Calculated properties

Crystal	Space group	Case	Method	Result
(100)-oriented tetragonal Y2BiO2 surface	I4/mmm	7.8 Å slab	r2SCAN	surface energy 1.1 J/m2
(11-20)-oriented rhombohedral ordered Hg0.5Zn0.5Se surface	R3m	4.1 Å slab	r2SCAN	electron affinity 3.9 eV